Calculated properties

At the PBEsol on HSE06 geometries level, a nearest-neighbor B_Si–B_C pair in zinc-blende SiC (3C polytype, charge +1, spin 1/2, about Cs symmetry) (remark: probably depends on the cell's size) shows a summed spin population Σρ(B) of 0.19 electrons, a summed spin population Σρ(C) of 0.64 electrons and a summed spin population Σρ(Si) of 0.16 electrons. At the DD-PBE0 on HSE06 geometries level, a nearest-neighbor V_B–O_N pair in c-BN (charge 0, spin 1, about C3v symmetry) shows a summed spin population Σρ(B) of -0.03 electrons, a summed spin population Σρ(N) of 2.02 electrons and a summed spin population Σρ(O) of 0.00 electrons.